Calculated properties

Q: What does HSE06 give for Y on Ti's site in rutile TiO2 (P42/mnm) (charge 0, spin 1/2, about C1 symmetry, nucleus: O with 3 Ti at 1.95 to 1.99 Å, 2.73 Å from the atom with the most spin)?
A: The isotropic ¹⁷O hyperfine coupling a is -6.71 MHz, the axial ¹⁷O hyperfine coupling b (A∥ = a + 2b) is -4.82 MHz, the net spin on the atom (in its Voronoi cell) is 0.026 electrons, the net s spin on the atom (in its PAW sphere) is 0.001 electrons and the net p spin on the atom (in its PAW sphere) is 0.024 electrons.

Task: estimate the r2SCAN on HSE06 geometries result for a La–vacancy defect pair (LaZr–VO) in baddeleyite (ZrO<sub>2</sub>) (charge +2, spin 1/2, on the O site with 3 Zr at a mean 2.09 Å, about C1 symmetry, nucleus: O with 3 Zr at 2.04 to 2.16 Å, 2.77 Å from the atom with the most spin) (remark: in a test radical the isotropic part was over 25% off the all-electron value).
Answer: isotropic ¹⁷O hyperfine coupling a -9.38 MHz and axial ¹⁷O hyperfine coupling b (A∥ = a + 2b) -8.90 MHz

Task: estimate the DD-PBE0 on HSE06 geometries result for a Zr–Zr defect pair (ZrAl–ZrAl) in alpha-Al<sub>2</sub>O<sub>3</sub> (R-3c) (charge +1, spin 1/2, about D3 symmetry, nucleus: O with 2 Al at 1.86 Å and 2 Zr at 2.16 Å, 2.16 Å from the atom with the most spin, mean of 3 alike).
Answer: isotropic ¹⁷O hyperfine coupling a -7.25 MHz, axial ¹⁷O hyperfine coupling b (A∥ = a + 2b) -5.22 MHz, quadrupole coupling eQVzz/h of ¹⁷O -2.99 MHz and net spin on the atom (in its Voronoi cell) 0.051 electrons

Task: estimate the DD-PBE0 on HSE06 geometries result for a Mg–vacancy defect pair (MgHf–VO) in ZrHfO<sub>4</sub> (Pc) (polar orthorhombic phase, Hf and Zr in alternate (001) planes, charge +1, spin 1/2, on the O site with 2 Hf and 1 Zr at a mean 2.11 Å, about C1 symmetry, nucleus: O with 2 Hf at 2.15 to 2.22 Å and 2 Zr at 2.20 to 2.22 Å, 2.73 Å from the atom with the most spin) (remark: this charge is never the stable one).
Answer: isotropic ¹⁷O hyperfine coupling a -2.44 MHz, axial ¹⁷O hyperfine coupling b (A∥ = a + 2b) -3.89 MHz, quadrupole coupling eQVzz/h of ¹⁷O -1.63 MHz and net spin on the atom (in its Voronoi cell) 0.019 electrons

Task: estimate the HSE06 result for Ta on Hf's site next to Y on Hf's site in HfO2 (Pca21) (charge -1, spin 1/2, about C1 symmetry, nucleus: O with 3 Hf at 2.13 to 2.25 Å and 1 Ta at 2.14 Å, 2.14 Å from the atom with the most spin) (remark: the electron may be partly the host's own).
Answer: isotropic ¹⁷O hyperfine coupling a 1.31 MHz, axial ¹⁷O hyperfine coupling b (A∥ = a + 2b) -3.52 MHz, net spin on the atom (in its Voronoi cell) 0.040 electrons and net p spin on the atom (in its PAW sphere) 0.007 electrons

Q: What does HSE06 give for B on Si's site next to Zr on Si's site in alpha-quartz SiO2 (P3221) (charge 0, spin 1/2, about C1 symmetry, nucleus: O with 1 B at 1.48 Å and 1 Zr at 2.06 Å, with the most spin)?
A: The isotropic ¹⁷O hyperfine coupling a is -53.4 MHz, the axial ¹⁷O hyperfine coupling b (A∥ = a + 2b) is -94.9 MHz, the quadrupole coupling eQVzz/h of ¹⁷O is -9.80 MHz, the field-gradient asymmetry η is 0.53, the net spin on the atom (in its Voronoi cell) is 0.605 electrons and the net s spin on the atom (in its PAW sphere) is 0.011 electrons.

Q: What does DD-PBE0 on HSE06 geometries give for an Al–Mg defect pair (AlGa–MgGa) in β-Ga<sub>2</sub>O<sub>3</sub> (C2/m) (charge +1, spin 1, on the Ga site with 6 O at a mean 2.00 Å and the Ga site with 6 O at a mean 2.00 Å, about C1 symmetry, nucleus: O with 2 Ga at 1.92 to 2.11 Å and 1 Mg at 2.14 Å, with the most spin)?
A: The isotropic ¹⁷O hyperfine coupling a is -27.0 MHz, the axial ¹⁷O hyperfine coupling b (A∥ = a + 2b) is -65.6 MHz, the quadrupole coupling eQVzz/h of ¹⁷O is -14.3 MHz and the net spin on the atom (in its Voronoi cell) is 0.890 electrons.

Q: What does DD-PBE0 on HSE06 geometries give for Al on Mg's site next to Sc on Mg's site in MgO (Fm-3m) (charge +1, spin 1/2, about C2v symmetry, nucleus: O with 1 Al at 1.96 Å and 5 Mg at 2.10 to 2.23 Å, 4.62 Å from the atom with the most spin, mean of 2 alike)?
A: The isotropic ¹⁷O hyperfine coupling a is -3.54 MHz, the axial ¹⁷O hyperfine coupling b (A∥ = a + 2b) is -0.25 MHz, the quadrupole coupling eQVzz/h of ¹⁷O is -1.62 MHz and the net spin on the atom (in its Voronoi cell) is 0.002 electrons.

Task: estimate the r2SCAN on HSE06 geometries result for a vacancy of O next to a vacancy of Si in ZrSiO4 (I41/amd) (charge -3, spin 1/2, about Cs symmetry, nucleus: O with 2 Zr at 1.92 to 2.00 Å, 4.57 Å from the atom with the most spin) (remark: in a test radical the isotropic part was over 25% off the all-electron value).
Answer: isotropic ¹⁷O hyperfine coupling a -4.41 MHz and axial ¹⁷O hyperfine coupling b (A∥ = a + 2b) -2.68 MHz

Task: estimate the HSE06 result for Hf on In's site next to Zn on Ga's site in InGaZnO4 (P2/m) (Ga and Zn ordered in rows, charge +1, spin 1/2, on the In site with 6 O at a mean 2.19 Å, about Cs symmetry, nucleus: O with 1 Ga at 1.95 Å and 3 In at 2.18 to 2.25 Å, 2.69 Å from the atom with the most spin).
Answer: isotropic ¹⁷O hyperfine coupling a -3.29 MHz, axial ¹⁷O hyperfine coupling b (A∥ = a + 2b) -6.29 MHz, quadrupole coupling eQVzz/h of ¹⁷O -1.67 MHz, field-gradient asymmetry η 0.50, net spin on the atom (in its Voronoi cell) 0.033 electrons and net s spin on the atom (in its PAW sphere) 0.001 electrons

Task: estimate the HSE06 result for Pd at the Ti position (PdTi) in antiferrodistortive TiSrO<sub>3</sub> (charge -1, spin 1/2, about C1 symmetry, nucleus: O with 1 Ti at 1.89 Å, 1 Pd at 2.00 Å and 4 Sr at 2.63 to 2.89 Å, 2.0 Å from the atom with the most spin) (remark: some of the distortion may be the host's own).
Answer: isotropic ¹⁷O hyperfine coupling a -16.6 MHz, axial ¹⁷O hyperfine coupling b (A∥ = a + 2b) -2.71 MHz, quadrupole coupling eQVzz/h of ¹⁷O -5.33 MHz, field-gradient asymmetry η 0.04, net spin on the atom (in its Voronoi cell) 0.012 electrons and net s spin on the atom (in its PAW sphere) 0.002 electrons

Task: estimate the PBEsol on HSE06 geometries result for a P–vacancy defect pair (PSi–VHf) in tetragonal HfSiO<sub>4</sub> (I4<sub>1</sub>/amd) (charge 0, spin 1/2, about C1 symmetry, nucleus: O with 1 Si at 1.63 Å and 2 Hf at 2.11 to 2.26 Å, 2.85 Å from the atom with the most spin) (remark: this charge is never the stable one).
Answer: isotropic ¹⁷O hyperfine coupling a -2.55 MHz, axial ¹⁷O hyperfine coupling b (A∥ = a + 2b) -4.05 MHz, quadrupole coupling eQVzz/h of ¹⁷O 2.53 MHz and net spin on the atom (in its Voronoi cell) 0.024 electrons

Task: estimate the r2SCAN on HSE06 geometries result for a Hf–O defect pair (Hf<sub>La</sub>–O<sub>i</sub>) in hexagonal La<sub>2</sub>O<sub>3</sub> (P-3m1) (charge +2, spin 1/2, about C1 symmetry, nucleus: O with 1 O at 2.43 Å and 5 La at 2.65 to 2.77 Å, with the most spin) (remark: in a test radical the isotropic part was over 25% off the all-electron value).
Answer: isotropic ¹⁷O hyperfine coupling a -94.7 MHz and axial ¹⁷O hyperfine coupling b (A∥ = a + 2b) -99.1 MHz